{"compound": "Ru(0001) with its terrace covered by 8.9 F per nm²", "system": "etch step *RuO + *F → RuOF(g) (the Ru is an adatom, and takes F from the terrace), periodic surface cell, 1.01 nm² in area", "method": "r2SCAN+rVV10", "remark": "a structure isn't fully relaxed", "Ru-F distance at the transition state (a bond that the reaction forms) [Å]": 2.52, "Ru-F distance at the transition state (a bond that the reaction breaks, shorter of two) [Å]": 2.52, "Ru-F distance at the transition state (a bond that the reaction breaks, longer of two) [Å]": 4.15, "lower bound on the transition state's imaginary frequency [cm-1]": 127}
{"compound": "cleavage of the Ge-O bond in the Ge model cluster GeH2(GeH3)-OH by aqueous HF", "system": "3 added explicit waters, c(etchant) = 1 mol/L, along the associative path", "method": "LC-ωPBE-D3(BJ)/SMD//B3LYP-D4", "remark": "this method missed its lab check; no saddle was found, so a constrained structure stands in for it", "Gibbs energy of the second transition state relative to the separated reactants (Ge-O breaks, 25 °C) [kJ/mol]": 16.1}
{"compound": "polar orthorhombic (Pca21) ZrO2 with Ge on 6.25% of the cation sites", "system": "(001) layer strained biaxially by +1%, random alloy modelled by a single Zr30Ge2O64 SQS, no domain walls, long axis as 1 and polarization direction as 3, fluorite taken as the nonpolar reference", "method": "r2SCAN+rVV10", "remark": "not checked against measurements", "piezoelectric constant e33 [C/m²]": -2.07, "piezoelectric constant e31 [C/m²]": -2.55, "piezoelectric constant e32 [C/m²]": -2.05, "piezoelectric constant e15 [C/m²]": -0.46, "piezoelectric constant e24 [C/m²]": 0.91}
{"compound": "monoclinic ZrO2", "space_group": "P21/c", "system": "Sb on Zr's site, charge +1, atom: O with 3 Zr at 2.10 to 2.18 Å and 1 Sb at 2.62 Å, 2.6 Å from the defect", "method": "PBEsol ΔSCF on r2SCAN geometries", "remark": "such values missed their lab check", "core-level O 1s binding-energy shift (relative to the same site in the perfect crystal) [eV]": -0.27, "core-level O 1s binding-energy shift (relative to the mean over O's sites in the perfect crystal) [eV]": -0.05}
{"compound": "GaN(0001) with OH and H2O coadsorbed in a 3:1 ratio and occupying all top-layer Ga sites", "system": "band of the O-H stretch of hydrogen-bonded OH bonded to Ga (one mode per cell), computational cell 1.0 nm² in area", "method": "rev-vdW-DF2", "remark": "not checked against measurements; the slab has an unscreened polarization field", "infrared intensity (per cell, field normal to the surface) [km/mol]": 4.3}
{"compound": "Ce-doped tetragonal Hf0.5Zr0.5O2 (P42/nmc) with 37.5% of the cation sites substituted", "system": "unstressed, disorder represented by a single Ce12Hf10Zr10O64 quasirandom cell", "method": "r2SCAN+rVV10", "remark": "this method missed its lab check; the tetragonal cell is distorted, and is tetragonal only on average", "mean static permittivity (at fixed strain)": 41.8, "lowest principal static permittivity (at fixed strain)": 27.4, "middle principal static permittivity (at fixed strain)": 40.6, "highest principal static permittivity (at fixed strain)": 57.3}
{"compound": "Ru(0001) (bare) versus SiOCH, represented by methylated amorphous SiO2 with 2.8 Si–CH3 and 1.4 OH per nm²", "system": "initial uptake of bis(cyclopentadienyl)ruthenium after the inhibitor trimethoxy(propyl)silane (100 Pa; a layer with a one-molecule gap in each cell wherever it stays), P_prec = 10 Pa", "method": "transition-state theory on r2SCAN+rVV10 (no better than guessing on published processes)", "remark": "this method missed its lab check on sticking probabilities; first steps on ideal surfaces, not a film's selectivity; one patch of a glass that a learned potential made; the slab may have a lower form; this approach missed its lab check on selectivity; uptake on Ru(0001) is rough; uptake on SiOCH may be too low", "log10 of the uptake rate on Ru(0001) over that on SiOCH (150 °C)": 23.7, "log10 of the uptake rate on Ru(0001) over that on SiOCH (250 °C)": 18.7, "log10 of the uptake rate on Ru(0001) over that on SiOCH (350 °C)": 15.0}
{"compound": "ZrCl4 adsorbed on bare Pt(111)", "system": "coverage 0.94 per nm², intact", "method": "rev-vdW-DF2", "remark": "the same calculation in r2SCAN+rVV10 missed its lab check", "adsorption energy (negative if bound) [eV]": -1.66}